Calculated properties

Compound & System & Functional & Remark & Result \\
\hline
dissociation of adsorbed CHCCHCHO into adsorbed CHCHCCH and O on Rh(100) & - & rev-vdW-DF2 & - & C–O distance in the transition state, breaking bond 2.26 Å; transition-state imaginary-mode wavenumber with immobile slab atoms, sign dropped 248 cm^-1; net Bader charge of the adsorbate at the transition state -1.01 e; ΔZPE‡ (forward) -0.08 eV \\
CH3OH* → CH3* + OH* on CO-precovered Ru(10-15) (8.9 CO/nm²) & periodic surface cell of 1.35 square nanometres & rev-vdW-DF2 & the layer rearranges into a higher form than its reference, and a lower one may exist; the search may have missed a lower arrangement of the layer & C–O distance in the transition state, breaking bond 2.09 Å; transition-state imaginary-mode wavenumber with immobile slab atoms, sign dropped 500 cm^-1; net Bader charge of the adsorbate at the transition state -0.03 e; ΔZPE‡ (forward) -0.14 eV \\
CO2(ads) → CO(ads) + O(ads) on Ti5Si3(0001) with mixed Si/Ti termination & - & rev-vdW-DF2 & the program warned about an electronic state; the saddle is mainly another motion than the bond's breaking & C–O distance in the transition state, breaking bond 1.42 Å; transition-state imaginary-mode wavenumber with immobile slab atoms, sign dropped 75 cm^-1; ΔZPE‡ (forward) -0.06 eV \\